monoclinic GaIn5Sb6 (C2), (100) facet, 20.5-Å-thick slab
functional: PBEsol+D3(BJ)
electron affinity (EA): 4.10 eV

monoclinic Rb2TeO2F4 (C2/m), (110) facet, 15.6-Å-thick slab
functional: DFT-HSE06
electron affinity (EA): 1.69 eV

tetragonal InAsO4 (I41/amd), (110) facet, 9.7-Å-thick slab
functional: r2SCAN+rVV10
electron affinity (EA): 5.71 eV

tetragonal BeH2 (I-42d), (110) facet, 8.3-Å-thick slab
functional: mTASK
electron affinity (EA): 0.48 eV

BaBi2O6 (P-31m), (10-11) surface, 11.1 Å film
functional: DFT-HSE06
electron affinity (EA): 5.15 eV

orthorhombic ZnCaSrAs2 (Cmc21), (110) facet, 8.2-Å-thick slab
functional: DFT (LDA)
electron affinity (EA): 2.48 eV

trigonal Ga3As2Sb (P31m), (10-10) facet, 12.3-Å-thick slab
functional: HISS
electron affinity (EA): 3.73 eV

Pb5S2SeTe2 (Imm2), (010) surface, 9.3 Å film
functional: DFT-HSE06
electron affinity (EA): 3.48 eV